## bare TiN(100) surface, full inhibitor layer of HCOOH (bound by HCOOH → CHO2* + ½ H2), 1.78 nm² surface unit cell, packing density 5.6 molecules/nm²
r2SCAN+rVV10 results
remark: its electronic state is in doubt
largest pinhole diameter after desorption of the least strongly bound molecule: 2.9 Å
vdW surface coverage fraction: 0.81
maximum gap diameter, d_max: 1.7 Å
mean molecular height above the surface, measured to the topmost atom: 3.7 Å

## bare Mo(110), full inhibitor layer of CF3C2H4SH (bound by CF3C2H4SH → C3H4SF3* + ½ H2), 1.54 nm² cell, 5.9 molecules per nm²
r2SCAN+rVV10 results
remark: its electronic state is in doubt
largest pinhole diameter after desorption of the least strongly bound molecule: 2.5 Å
vdW surface coverage fraction: 1
maximum gap diameter, d_max: 0.1 Å
mean molecular height above the surface, measured to the topmost atom: 6.9 Å

## amorphous HfO₂ with 6.7 OH/nm², full inhibitor layer of acetic acid (bound by AcOH + OH* → C2H3O2* + H2O), 1.19 nm² surface unit cell, packing density 6.7 molecules/nm²
r2SCAN+rVV10 results
remark: one patch of a glass that a learned potential made
largest pinhole diameter after desorption of the least strongly bound molecule: 1.4 Å
vdW surface coverage fraction: 0.95
maximum gap diameter, d_max: 0.8 Å
mean molecular height above the surface, measured to the topmost atom: 2.2 Å

## amorphous Al₂O₃ with 7.2 OH/nm², full inhibitor layer of (diethylamino)trimethylsilane (bound by SiMe3(NEt2) + H* → SiC3H9* + C4H11N), 1.11 nm² surface unit cell, packing density 2.7 molecules/nm²
r2SCAN+rVV10 results
remark: one patch of a glass that a learned potential made; the slab has a lower form; this layer may not form
largest pinhole diameter after desorption of the least strongly bound molecule: 4.9 Å
vdW surface coverage fraction: 0.77
maximum gap diameter, d_max: 3.4 Å
mean molecular height above the surface, measured to the topmost atom: 3.6 Å

## amorphous Si₃N₄ with 4.3×10¹⁴ cm⁻² NH₂ and 4.3×10¹⁴ cm⁻² NH, full inhibitor layer of butylamine (bound by BuNH2 → C4H11N*), 1.16 nm² surface unit cell, packing density 1.7 molecules/nm²
r2SCAN+rVV10 results
remark: another form might fill its gaps; one patch of a glass that a learned potential made; sensitive to the site; the slab has a lower form
largest pinhole diameter after desorption of the least strongly bound molecule: 8.0 Å
vdW surface coverage fraction: 0.51
maximum gap diameter, d_max: 5.2 Å
mean molecular height above the surface, measured to the topmost atom: 4.5 Å

## bare Cu(111), full inhibitor layer of benzaldehyde (bound by benzaldehyde → C7H5O* + ½ H2), 1.48 nm² cell, 4.7 molecules per nm²
r2SCAN+rVV10 results
remark: the full layer is unfavourable at 200 °C and 100 Pa; this layer may not form
largest pinhole diameter after desorption of the least strongly bound molecule: 2.8 Å
vdW surface coverage fraction: 0.99
maximum gap diameter, d_max: 0.3 Å
mean molecular height above the surface, measured to the topmost atom: 6.6 Å

## Ru (0001), bare, full inhibitor layer of 2,2,6,6-tetramethyl-3,5-heptanedione (enol) (bound by Hthd → C11H19O2* + ½ H2), 1.57 nm² surface unit cell, packing density 1.9 molecules/nm²
r2SCAN+rVV10 results
largest pinhole diameter after desorption of the least strongly bound molecule: 4.9 Å
vdW surface coverage fraction: 0.95
maximum gap diameter, d_max: 2.0 Å
mean molecular height above the surface, measured to the topmost atom: 5.8 Å

## W (110), bare, full inhibitor layer of 2,2,6,6-tetramethyl-3,5-heptanedione (enol) (bound by Hthd → C11H19O2* + ½ H2), 1.48 nm² surface unit cell, packing density 1.3 molecules/nm²
r2SCAN+rVV10 results
remark: this form may be reached only by further steps
largest pinhole diameter after desorption of the least strongly bound molecule: 7.1 Å
vdW surface coverage fraction: 0.74
maximum gap diameter, d_max: 3.0 Å
mean molecular height above the surface, measured to the topmost atom: 5.3 Å